Within rVV10, BaCaLaN2 (P2/m) (remark: doubtful: it includes the strain energy of another functional's geometry) is found to have a ΔHf of -0.96 eV atom⁻¹.

Ti2WSi2 (P4/mbm) was studied in OFR2, where its ΔHf equals -0.67 eV atom⁻¹.

Ag2AuNTe4 (P-421m) was studied in vdW-DF3-opt1, where its ΔHf equals 0.38 eV atom⁻¹.

Within PET-OMat-S (machine-learned potential), Y6CoBi2 (P-62m) is found to have a ΔHf of -0.48 eV atom⁻¹.

Within HSE06, ZrTaAlC (Imm2) (remark: doubtful: it includes the strain energy of another functional's geometry) is found to have a ΔHf of -0.74 eV atom⁻¹.

Within PBEsol, Ca3Au2AgIn3 (P-62m) is found to have a ΔHf of -0.60 eV atom⁻¹.

Within WC, LuAlTa2O8 (P2) (remark: doubtful: it includes the strain energy of another functional's geometry) is found to have a ΔHf of -3.08 eV atom⁻¹.

Within LDA, W2P3 (C2/m) (remark: doubtful: it includes the strain energy of another functional's geometry) is found to have a ΔHf of -0.46 eV atom⁻¹.

Within r2SCAN, BaPbHf2O6 (Imm2) is found to have a ΔHf of -3.30 eV atom⁻¹.

Within PET-OMat-S (machine-learned potential), Y2Cr3Al (R-3m) is found to have a ΔHf of 0.14 eV atom⁻¹.

Within HSE06, Mg2ZrRh (P4mm) (remark: doubtful: it includes the strain energy of another functional's geometry) is found to have a ΔHf of -0.46 eV atom⁻¹.

scandium vanadate (ScVO4) (Cmcm) was studied in r2SCAN, where its ΔHf equals -3.16 eV atom⁻¹.

Within PBEsol, Nb4MoGe3 (I4/mcm) is found to have a ΔHf of -0.51 eV atom⁻¹.

Ga8Te3Se5 (P3m1) was studied in rev-vdW-DF2, where its ΔHf equals -0.45 eV atom⁻¹.

Ca2Au2MgZn3Ga2 (C2) was studied in r2SCAN, where its ΔHf equals -0.48 eV atom⁻¹.

LaPdCuSn2 (P4/nmm) was studied in BLYP (remark: doubtful: it includes the strain energy of another functional's geometry), where its ΔHf equals -0.51 eV atom⁻¹.